Computed values

We ran r²SCAN+SOC on alpha-calcium pentafluoroaluminate and found that its VB spin splitting is 0.00 meV, its valence-band spin-splitting coefficient α is 0.00 eV Å, its SOC-induced conduction-band spin splitting is 0.00 meV and its linear spin-splitting coefficient of the conduction band is 0.00 eV Å. We ran r²SCAN on Y3ScZn4 (R-3m) and found that its wavelength at the reflectance minimum is 480 nm and its reflectivity at the bottom of the spectral dip is 46 %. We ran r²SCAN on La2Ir4PdAs3 (P-4m2) (remark: metallic, and in good metals electrons carry most of the heat) and found that its ratio of bulk modulus to shear modulus is 2.93, its longitudinal acoustic velocity is 4.48 km/s, its shear sound velocity is 2.17 km/s, its Debye sound velocity v_D is 2.44 km/s, its Debye temperature is 274 K and its amorphous limit of the lattice thermal conductivity is 0.70 W/(m·K). We ran r²SCAN on YHfSbO6 (P-31c) and found that its mean atoms-in-molecules (AIM) charge on Y is 2.35 e, its mean atoms-in-molecules (AIM) charge on Hf is 2.72 e, its mean atoms-in-molecules (AIM) charge on Sb is 3.06 e and its mean atoms-in-molecules (AIM) charge on O is -1.36 e. We ran r²SCAN on SrMg2Al (Cmcm) and found that its width of the hyperbolic region is 0.00 eV and its ⟨ε_2^inter⟩ (800–2500 nm) is 27. When CuInHfS3 (P2_1/m) is calculated with r²SCAN, the bulk modulus B is 41 GPa. We ran r²SCAN+rVV10 on GaSiAsTe (P3m1) and found that its nearest-neighbour Ga–Si distance is 2.37 Å, its nearest-neighbour Si–As distance is 2.45 Å and its nearest-neighbour Ga–Te distance is 2.60 Å. We ran r²SCAN+U+rVV10 on TlVI4 (P-1) and found that its saturation magnetisation μ_0M_s is 0.10 T.